At the HSE06 level, the Zn interstitial in ZB GaAs (defect charge +1, spin magnetic moment 1 μB) (remark: from a small supercell, whose images affect the defect strongly) shows a d_Zn–As (4 nearest As) of 2.53 Å, a spring constant along the Zn–As axis for each of the 4 nearest As atoms of 3.3 eV/Å², a d_Zn–Ga (6 nearest Ga) of 2.91 Å and a spring constant along the Zn–Ga axis for each of the 6 nearest Ga atoms of 1.6 eV/Å².